Computed values

We ran r2SCAN on Sm2CoGa8 intermetallic (P4/mmm) and found that its unscreened plasma energy of the conduction electrons is 5.03 eV, its minimum unscreened plasma energy over polarizations is 3.19 eV, its lowest volume plasmon energy E_p is 14.58 eV, its negative of the ratio of the real to the imaginary part of the permittivity at 633 nm is 0.18, its solar-weighted absorptance of an optically thick sample is 36 % and its T_lum (film thickness 10 nm) is 16 %.
When TiTa5 (P21/m) is calculated with r2SCAN, the unscreened plasma energy of the conduction electrons is 5.22 eV, the minimum unscreened plasma energy over polarizations is 5.11 eV, the lowest volume plasmon energy E_p is 21.01 eV, the negative of the ratio of the real to the imaginary part of the permittivity at 633 nm is 0.79, the solar-weighted absorptance of an optically thick sample is 32 % and the T_lum (film thickness 10 nm) is 46 %.
When zirconium titanium nitride (ZrTi5N6) (C2/m) is calculated with r2SCAN, the unscreened plasma energy of the conduction electrons is 6.76 eV, the minimum unscreened plasma energy over polarizations is 6.34 eV, the lowest volume plasmon energy E_p is 2.74 eV, the width of the transparency window above the plasmon is 0.00 eV, the negative of the ratio of the real to the imaginary part of the permittivity at 633 nm is 3.7 and the solar-weighted absorptance of an optically thick sample is 23 %.
When Sr2PtZn7 intermetallic (P-4m2) is calculated with r2SCAN, the unscreened plasma energy of the conduction electrons is 5.34 eV, the minimum unscreened plasma energy over polarizations is 4.03 eV, the lowest volume plasmon energy E_p is 10.83 eV, the negative of the ratio of the real to the imaginary part of the permittivity at 633 nm is 1.3, the solar-weighted absorptance of an optically thick sample is 26 % and the T_lum (film thickness 10 nm) is 36 %.
We ran r2SCAN on Ca8PdGa2 intermetallic (C2/m) and found that its unscreened plasma energy of the conduction electrons is 2.03 eV, its minimum unscreened plasma energy over polarizations is 1.78 eV, its lowest volume plasmon energy E_p is 10.31 eV, its negative of the ratio of the real to the imaginary part of the permittivity at 633 nm is 0.44, its solar-weighted absorptance of an optically thick sample is 43 % and its T_lum (film thickness 10 nm) is 37 %.
When barium scandium tin oxide (BaSc2Sn2O) (P4/mmm) is calculated with r2SCAN, the unscreened plasma energy of the conduction electrons is 2.75 eV, the minimum unscreened plasma energy over polarizations is 2.10 eV, the lowest volume plasmon energy E_p is 10.01 eV, the solar-weighted absorptance of an optically thick sample is 58 %, the T_lum (film thickness 10 nm) is 34 % and the spectral width of the hyperbolic regime is 0.00 eV.
We ran r2SCAN on Zr3Cu2Al7 (R-3m) and found that its unscreened plasma energy of the conduction electrons is 2.82 eV, its minimum unscreened plasma energy over polarizations is 2.71 eV, its lowest volume plasmon energy E_p is 16.42 eV, its solar-weighted absorptance of an optically thick sample is 42 %, its T_lum (film thickness 10 nm) is 18 % and its spectral width of the hyperbolic regime is 0.00 eV.
When magnesium ruthenium boride (MgRu2B2) (P4/mbm) is calculated with r2SCAN, the unscreened plasma energy of the conduction electrons is 3.18 eV, the minimum unscreened plasma energy over polarizations is 2.65 eV, the lowest volume plasmon energy E_p is 15.89 eV, the solar-weighted absorptance of an optically thick sample is 47 %, the T_lum (film thickness 10 nm) is 30 % and the spectral width of the hyperbolic regime is 0.21 eV.
When magnesium titanium rhodium boride (Mg2TiRh5B2) (P4/mbm) is calculated with r2SCAN, the unscreened plasma energy of the conduction electrons is 3.51 eV, the minimum unscreened plasma energy over polarizations is 2.91 eV, the lowest volume plasmon energy E_p is 16.68 eV, the solar-weighted absorptance of an optically thick sample is 46 %, the T_lum (film thickness 10 nm) is 23 % and the spectral width of the hyperbolic regime is 0.00 eV.
When Mg2Pd6BAs (P-1) is calculated with r2SCAN, the unscreened plasma energy of the conduction electrons is 3.90 eV, the minimum unscreened plasma energy over polarizations is 3.17 eV, the negative of the ratio of the real to the imaginary part of the permittivity at 633 nm is 0.15, the solar-weighted absorptance of an optically thick sample is 42 %, the T_lum (film thickness 10 nm) is 26 % and the spectral width of the hyperbolic regime is 0.00 eV.
When Ti8Mo2Rh (C2/m) is calculated with r2SCAN, the unscreened plasma energy of the conduction electrons is 3.05 eV, the minimum unscreened plasma energy over polarizations is 2.80 eV, the lowest volume plasmon energy E_p is 9.62 eV, the negative of the ratio of the real to the imaginary part of the permittivity at 633 nm is 0.07, the solar-weighted absorptance of an optically thick sample is 39 % and the T_lum (film thickness 10 nm) is 20 %.
When SrAl3 intermetallic (P63/mmc) is calculated with r2SCAN, the unscreened plasma energy of the conduction electrons is 4.02 eV, the minimum unscreened plasma energy over polarizations is 3.95 eV, the lowest volume plasmon energy E_p is 12.91 eV, the negative of the ratio of the real to the imaginary part of the permittivity at 633 nm is 0.42, the solar-weighted absorptance of an optically thick sample is 30 % and the T_lum (film thickness 10 nm) is 19 %.
When strontium palladium arsenide (SrPd2As) (Pnma) is calculated with r2SCAN, the unscreened plasma energy of the conduction electrons is 2.40 eV, the minimum unscreened plasma energy over polarizations is 1.45 eV, the lowest volume plasmon energy E_p is 11.90 eV, the solar-weighted absorptance of an optically thick sample is 55 %, the T_lum (film thickness 10 nm) is 32 % and the spectral width of the hyperbolic regime is 0.00 eV.
We ran r2SCAN on V2Fe3 intermetallic (I4/mmm) and found that its unscreened plasma energy of the conduction electrons is 4.64 eV, its minimum unscreened plasma energy over polarizations is 4.48 eV, its lowest volume plasmon energy E_p is 16.01 eV, its solar-weighted absorptance of an optically thick sample is 43 %, its T_lum (film thickness 10 nm) is 22 % and its spectral width of the hyperbolic regime is 0.00 eV.
We ran r2SCAN on titanium niobium germanide (Ti2NbGe6) (C222) and found that its unscreened plasma energy of the conduction electrons is 4.18 eV, its minimum unscreened plasma energy over polarizations is 4.00 eV, its lowest volume plasmon energy E_p is 18.63 eV, its solar-weighted absorptance of an optically thick sample is 43 %, its T_lum (film thickness 10 nm) is 16 % and its spectral width of the hyperbolic regime is 0.00 eV.
When Ba2Zn2SnSi (P-6m2) is calculated with r2SCAN, the unscreened plasma energy of the conduction electrons is 2.08 eV, the minimum unscreened plasma energy over polarizations is 1.10 eV, the lowest volume plasmon energy E_p is 10.42 eV, the solar-weighted absorptance of an optically thick sample is 57 %, the T_lum (film thickness 10 nm) is 42 % and the spectral width of the hyperbolic regime is 0.00 eV.